Computed values

MoReS3Se (Pmm2) was studied in PBE+D3(BJ), where its distance from selenium to the furthest atom in its first coordination sphere equals 2.541 Å.
InGa2Sb3 (P63mc) was studied in PBEsol, where its bulk elastic modulus equals 47 GPa.
Within PBE, In2GaSb3N6 (Cm) is found to have an average electron effective mass of 0.93 m_e.
CoPd2NiGe4 (Pm) was studied in AM05, where its average DOS within approximately ±0.2 eV of the Fermi level equals 0.326 states/eV per atom.
Within MACE-MPA-0+D3(BJ) (machine-learned potential), In2GaAlS6 (P-6m2) (under 2 GPa) is found to have a volume per atom of 20.2 Å³/atom.
Within PBE, AlPb2TaO6 (Amm2) is found to have a density of 9.487 g/cm^3, a mean distance to the closest neighbouring atom of 2.083 Å, an a of 7.908 Å, a b lattice parameter of 5.637 Å, a unit-cell parameter c of 5.641 Å and an avg. NN distance at the Al site (6 neighbors) of 1.981 Å.
K6ZnSe4 (P63mc) (+0.75% biaxial strain in the (0001) plane) was studied in PET-OMat-S (machine-learned potential), where its volume per atom equals 33.7 Å³/atom.
HgGeSe2 (P-6m2) was studied in r2SCAN+rVV10, where its average DOS within approximately ±0.2 eV of the Fermi level equals 0.310 states/eV per atom.